formula; symmetry; case; theory; ionization energy [eV]
Al2InP3 (010); Cc, #9; thickness t = 11.9 Å; HSE06; 5.99
Cd2CuInSe4 (010); Cm, #8; thickness t = 6.3 Å; r2SCAN; 4.95
ordered ZnS0.25Se0.5Te0.25 (11-20); R3m, #160; thickness t = 8.0 Å; PBEsol; 5.55
rubidium calcium trichloride (100); P4/mbm, #127; thickness t = 3.7 Å; WC; 6.17